Computed values

compound; symmetry; case; theory; remark; energy of substitution [eV]
orthorhombic intermetallic Ti2TaMoCo8; Pmm2; substitutional vanadium on the Ti site (next to 12 Co, 2 Ta and 2 Ti), 1 out of 4; DFT-PBEsol; -; 0.93
tetragonal intermetallic Mg2WRh3; P4/mmm; substitutional Ru on the Rh site (next to 8 Mg and 4 Rh), 1 out of 12; PET-OMAD-S (machine-learned potential); -; 1.51
orthorhombic barium niobium oxide BaNb2O6; Pbam; substitutional Ru on the Nb site, 1 out of 8; DFT-HSE06; -; 7.11
cobalt oxide CoO2; -; substitutional Ni on the Co site in a sheet, 1 out of 12; DFT-r2SCAN; -; 0.37
YRuSi; P4/nmm; Pd substituting for Ru, 1 in 8; DFT (LDA); doubtful: it includes the strain energy of another functional's geometry; -0.50
Ba5Al5P; P-6m2; Sr substituting for Ba (9-fold site), 1 in 15; PET-MAD-S 1.6 (machine-learned potential); -; 0.29
tetragonal intermetallic MoCuAl4; P4/mmm; substitutional Cr on the Mo site, 1 out of 4; DFT-PBEsol; -; 0.35
monoclinic In2Ga2BAs5; Cm; substitutional Ge on the As site (site 2 of 5), 1 out of 15; DFT-HSE06; doubtful: it includes the strain energy of another functional's geometry; 1.40
Fe2Al3Si; Fd-3m; Pt substituting for Fe, 1 in 8; DFT-PBEsol; -; -0.48
tetragonal barium niobium oxide BaNb7O9; P4/mmm; substitutional Cl on the O site (site 1 of 4), 1 out of 18; DFT-HSE06; -; 3.23
tetragonal barium hafnium oxide Ba4Hf3O10; I4/mmm; substitutional Pb on the Ba site (9-fold site), 1 out of 8; PET-OMAD-S+D3(BJ) (machine-learned potential); -; 3.95
Sr2Pt6BSb; R-3m; P substituting for B, 1 in 4; DFT (LDA); doubtful: it includes the strain energy of another functional's geometry; 0.48
trigonal intermetallic Ni2In2Bi; P3m1; substitutional Pb on the Bi site, 1 out of 6; AM05; doubtful: it includes the strain energy of another functional's geometry; -0.04
CsCl-type VRu; -; substitutional Sn on the vanadium site, 1 out of 16; MACE-MPA-0 (machine-learned potential); -; 0.16
hexagonal intermetallic Sc3Rh2In4; P-6; substitutional Ga on the In site (12-fold site), 1 out of 12; DFT-r2SCAN; -; -0.24
Zn2BiSbO6; R-3; F substituting for O, 1 in 18; r2SCAN+D3(BJ); doubtful: it includes the strain energy of another functional's geometry; 0.35
MnIr3; P-6m2; Mo substituting for Mn, 1 in 9; SevenNet-0 (machine-learned potential); -; 0.32
CaC6; P63/mmc; Zr substituting for Ca, 1 in 8; DFT-HSE06; doubtful; 0.97
tetragonal lanthanum nickel aluminum germanide La2NiAl4Ge2; I4/mmm; substitutional Y on the La site, 1 out of 8; optB88-vdW; doubtful: it includes the strain energy of another functional's geometry; -0.04
rhombohedral AuOCl; R-3; substitutional P on the O site, 1 out of 12; r2SCAN+D3(BJ); doubtful: it includes the strain energy of another functional's geometry; 1.01
Hg3Se2Te; Pmm2; Al substituting for Hg (site 4 of 4), 1 in 12; PET-MAD-S 1.6 (machine-learned potential); -; -1.47
trigonal titanium oxide Ti6O; P-31c; substitutional Se on the O site, 1 out of 6; SOGGA; doubtful: it includes the strain energy of another functional's geometry; 5.29
TiAu2; I4/mmm; W substituting for Ti, 1 in 9; DFT-PBEsol; -; 2.98
tetragonal Si4CGe3; I-42m; substitutional P on the C site, 1 out of 8; DFT-HSE06; doubtful: it includes the strain energy of another functional's geometry; -0.21